Calculated properties

1. Rh [Fm-3m], (111) surface: r2SCAN+rVV10 surface energy σ 2.7 J/m2
2. GeO56P16Zr7 [P-1]: PBE0 D_calc 3.03 g/cm^3, energy relative to competing phases 15 meV/atom
3. CaY2BeO5 [Pnma]: DD-r2SCANH with spin-orbit coupling calculated band gap 5.8 eV
4. GdRhZn [Pnma]: r2SCAN+rVV10 mean atomic volume 19 Å³/atom
5. Ti2Zn3 [P4/m], (121) surface plane: DFT (r2SCAN) Ead of H using r²SCAN -1.00 eV, Ead of S using r²SCAN -2.89 eV, r2SCAN adsorption energy of H relative to that of S 1.90 eV
6. Cd4PdSr [Cmcm]: DFT (r2SCAN) D_calc 7.41 g/cm^3, energy relative to competing phases 47 meV/atom, crystal binding energy relative to isolated atoms 2.04 eV per atom, Fermi-level density of states 0.46 per eV per atom
7. HgZn3S4 [Pmn21], Ag on Zn's site: the study of a defect (r2SCAN, against HSE06's band edges, with one trapped carrier's self-interaction removed) defect formation energy at mid-gap under the most favorable growth conditions 0.38 eV
8. AgCu18P18Sr17 [C2], (20-1) surface plane: DFT (r2SCAN) surface energy σ 1.0 J/m2